Task: estimate the HSE result for Li₄BiNiO₆ in C2, no. 5.
Answer: computed band-gap energy 2.25 eV

Task: estimate the r²SCAN result for Ba5ZrN4F2 in Amm2.
Answer: r2SCAN-calculated gap in the absence of spin-orbit effects 1.29 eV

Task: estimate the r²SCAN result for Ba₂Zn₄Ge₃Bi in P4̄m2, no. 115.
Answer: Ba 5d PDOS at EF (states/eV/Ba atom) 0.11, Zn 3d PDOS at EF (states/eV/Zn atom) 0.007, Ge 4s PDOS at EF (states/eV/Ge atom) 0.019, Ge 4p PDOS at EF (states/eV/Ge atom) 0.34, Bi 6s PDOS at EF (states/eV/Bi atom) 0.034 and Bi 6p PDOS at EF (states/eV/Bi atom) 0.27

Q: What does r²SCAN give for IrGaAl₄ in I4₁/amd, no. 141?
A: The EFG Vzz (Ga) is 1.03 ×10²¹ V/m², the Ga-site field-gradient asymmetry parameter is 0.00, the Ga quadrupolar coupling magnitude is 4.25 MHz, the frequency of the uppermost Ga NQR line is 2.12 MHz, the EFG Vzz (Al) is -2.48 ×10²¹ V/m² and the Al-site field-gradient asymmetry parameter is 0.81.

Task: estimate the r²SCAN result for LaMg2Zn in Cmcm.
Answer: interband part of Im ε(ω) at a photon energy of 0.5 eV 46, interband part of Im ε(ω) at a photon energy of 0.75 eV 44, interband part of Im ε(ω) at a photon energy of 1 eV 44, interband part of Im ε(ω) at a photon energy of 1.25 eV 43, interband part of Im ε(ω) at a photon energy of 1.5 eV 40 and interband part of Im ε(ω) at a photon energy of 2 eV 24

Q: What does r²SCAN+rVV10 give for Y5In2Te2 in Cmce?
A: The magnetic moment on the indium atom is -0.03 Bohr magnetons.

Q: What does r²SCAN+U give for Ba3V(BO3)3 in R-3?
A: The average Bader charge of Ba is 1.62 e, the average Bader charge of V is 2.02 e, the average Bader charge of B is 2.39 e and the average Bader charge of O is -1.56 e.

Task: estimate the r²SCAN shifted to the HSE06 gap result for cupromolybdite (Cu₃Mo₂O₉).
Answer: long-wavelength refractive index 2.06, high-frequency relative permittivity 4.23, n(589 nm) 2.13, long-wavelength refractive-index anisotropy 0.076, 589 nm birefringence 0.100 and V-number 19

Task: estimate the r²SCAN result for Zr₂V₂C₃ in C2/m, no. 12.
Answer: V quadrupolar coupling magnitude 6.08 MHz and frequency of the uppermost V NQR line 1.28 MHz

Q: What does r²SCAN give for tetragonal Cu₂CdGeSe₄?
A: The bulk modulus is 64.0 GPa.

Q: What does HSE give for CsCuF₆ in R3̄m, no. 166?
A: The computed band-gap energy is 2.68 eV.

Q: What does r²SCAN give for HfPtSi in F4̄3m, no. 216?
A: The formation enthalpy is -1.11 eV/atom.

Task: estimate the r²SCAN result for NaBa3BiO6 in R-3c.
Answer: band gap pressure coefficient 55.7 meV/GPa, computed dE_g/d ln V -4.58 eV, computed slope of the minimum direct gap vs. ln(V/V0) -4.61 eV and bulk modulus 82.1 GPa

Task: estimate the r²SCAN+rVV10 result for SmTbGeCl₂ in P3m1, no. 156.
Answer: nearest-neighbour Tb–Cl distance 2.82 Å, nearest-neighbour Sm–Cl distance 2.86 Å and nearest-neighbour Tb–Ge distance 2.87 Å

Q: What does r²SCAN+rVV10 give for Ra₂Sr₂Sb₂O in I4/mmm, no. 139?
A: The in-plane (ab) hole effective mass is 0.23 mₑ and the effective hole mass along the crystallographic c axis is 2.0 mₑ.

Task: estimate the r²SCAN result for Sc₂ZrZn in P4/mmm, no. 123.
Answer: interband part of Im ε(ω) at a photon energy of 0.5 eV 74, interband part of Im ε(ω) at a photon energy of 0.75 eV 51, interband part of Im ε(ω) at a photon energy of 1 eV 45, interband part of Im ε(ω) at a photon energy of 1.25 eV 26, interband part of Im ε(ω) at a photon energy of 1.5 eV 17 and interband part of Im ε(ω) at a photon energy of 2 eV 17